With r²SCAN, we obtain for a pair made of a P atom occupying a Ge lattice site and a B atom occupying a Ge lattice site in zinc-blende Si0.5Ge0.5 (ordered alloy host, Cs-symmetric defect with charge 0) a mean distance from B to 4 Si neighbours (for the defect's B, 64-site cell, one k-point) of 2.105 Å, a mean distance from P to 4 Si neighbours (for the defect's P, 64-site cell, one k-point) of 2.385 Å and a net spin moment of 0 μB.